{"formula": "orthorhombic IrF4", "sg": "Fdd2, no. 43", "case": "(100) face, slab thickness = 9.4 Å", "xc": "HSE06", "ionization potential [eV]": 7.57}
{"formula": "trigonal Rh2NiIn3", "sg": "P-3m1, no. 164", "xc": "PBEsol", "remark": "without LO-TO splitting", "highest zone-center phonon [cm-1]": 191}
{"formula": "orthorhombic SrO3", "sg": "Aea2, no. 41", "case": "(100) face, slab thickness = 14.7 Å", "xc": "HSE12", "calculated smallest direct gap [eV]": 5.067}
{"formula": "In3Se4", "sg": "R-3m", "case": "Hf substituting for In (6-fold site), 1 in 12", "xc": "HSEsol", "density of states within about 0.4 eV of the Fermi level [states/eV per atom]": 0.267}
{"formula": "orthorhombic Y4BSe2S", "sg": "Cmmm, no. 65", "xc": "r2SCAN", "density of states within about 0.4 eV of the Fermi level [states/eV per atom]": 0.270, "shear modulus (Hill average) [GPa]": 55.51, "Young's modulus (Hill average) [GPa]": 136.0, "energy of mixing from Y4BSe3 and Y4BS3 in the Cmmm structure [meV/atom]": 44.71, "Poisson's ratio (Hill average)": 0.225, "longitudinal speed of sound in a polycrystal [km/s]": 5.517}
{"formula": "trigonal GeSi11", "sg": "P31m, no. 157", "case": "neutral antisite Ge on the Si sublattice (Ge(Si)) (site 4 of 5), supercell size: 36 atoms, chemical potential limit: Si-rich", "xc": "r2SCAN", "formation energy [eV]": -0.16}
{"formula": "RhBr3", "sg": "C2/m", "case": "sheet, 3 layers", "xc": "r2SCAN+D3(BJ)", "remark": "doubtful", "hole mass (harmonic mean over directions) [m_e]": 1.533}
{"formula": "orthorhombic NiTeO4", "sg": "Imma, no. 74", "xc": "r2SCAN", "remark": "not the ground state", "largest spin moment on one atom [μB]": 1.661}
{"formula": "cubic antiperovskite Ba3SnN", "case": "neutral vacancy on the N sublattice (V(N)), vs. pure elements, 40 atoms/cell", "xc": "PET-OMat-S (machine-learned potential)", "formation energy [eV]": -0.48}
{"formula": "monoclinic Mg2VI6", "sg": "C2/m, no. 12", "xc": "EV93", "remark": "doubtful", "electron effective mass [m_e]": 2.14}
{"formula": "TaNbNi2Al4", "sg": "Cm", "xc": "r2SCAN", "shortest distance between two atoms [Å]": 2.605}
{"formula": "trigonal Zr9Mo3PdRh5", "sg": "P-31m, no. 162", "case": "middle dopant pair", "xc": "HSE06", "remark": "doubtful: it includes the strain energy of another functional's geometry", "interaction energy of the pair (negative for attraction) [eV]": -0.296}
{"formula": "cubic MoFe2Al", "sg": "Fm-3m, no. 225", "xc": "LDA", "remark": "not the ground state; doubtful: it includes the strain energy of another functional's geometry", "formation energy [eV/atom]": -0.20}
{"formula": "orthorhombic TiTa2NbCo8", "sg": "Pmm2, no. 25", "case": "neutral antisite Ti on the Ta sublattice (Ti(Ta)) (next to 12 Co, 2 Ta and 2 Ti), calculated in a cell of 24 atoms", "xc": "TM", "density of states within about 0.4 eV of the Fermi level [states/eV per atom]": 1.469, "spin polarisation near the Fermi level [%]": -22.67, "net spin moment of the cell [μB]": 8.093, "largest spin moment on one atom [μB]": 0.716}
{"formula": "hexagonal PdCu3Ga3", "sg": "P6_3/m, no. 176", "xc": "r2SCAN", "lattice constant a [Å]": 7.218, "lattice constant c [Å]": 4.183, "density [g/cm³]": 8.908, "mean distance to the nearest neighbour [Å]": 2.563, "shortest distance between two atoms [Å]": 2.541}
{"formula": "rhombohedral Ta4Mo", "sg": "R-3m, no. 166", "case": "(0001) face, slab thickness = 14.1 Å", "xc": "WC", "calculated band gap [eV]": 0.00}
{"formula": "RbTlI2", "sg": "R3m", "xc": "PBEsol", "elastic Debye temperature [K]": 97.67}
{"formula": "YFeF6", "case": "2D sheet", "xc": "r2SCAN", "largest spin moment on one atom [μB]": 4.183}
{"formula": "rhombohedral Ag3Ga2", "sg": "R-3, no. 148", "case": "(0001) face, slab thickness = 10.7 Å", "xc": "LDA", "work function [eV]": 4.22}
{"formula": "orthorhombic Cr2AlB2", "sg": "Cmmm, no. 65", "case": "vanadium incorporated on the Cr sublattice, 25% V doping", "xc": "rev-vdW-DF2", "density of states within about 0.4 eV of the Fermi level [states/eV per atom]": 0.704}
{"formula": "monoclinic Sc5TiAs6", "sg": "C2/m, no. 12", "case": "neutral native As interstitial (As(i)), calculated in a cell of 36 atoms", "xc": "r2SCAN", "density of states within about 0.4 eV of the Fermi level [states/eV per atom]": 0.343}
{"formula": "cubic MnRhCoZn", "sg": "F-43m, no. 216", "xc": "r2SCAN", "remark": "doubtful", "shear modulus (Hill average) [GPa]": 67.13, "Young's modulus (Hill average) [GPa]": 172.6, "elastic constant C11 [GPa]": 179.6, "elastic constant C12 [GPa]": 111.3, "elastic constant C44 [GPa]": 105.3, "Poisson's ratio (Hill average)": 0.285}
{"formula": "rhombohedral Au7Ag6", "sg": "R-3m, no. 166", "case": "(10-11) face, slab thickness = 9.3 Å", "xc": "vdW-DF-C09", "remark": "doubtful: the k-mesh, or the interpolation on it, may be too coarse", "density of states within about 0.2 eV of the Fermi level [states/eV per atom]": 0.249}
{"formula": "hexagonal Ca2Mg6Y", "sg": "P6/mmm, no. 191", "case": "(10-10) face, slab thickness = 7.9 Å", "xc": "r2SCAN+SOC", "work function [eV]": 3.40}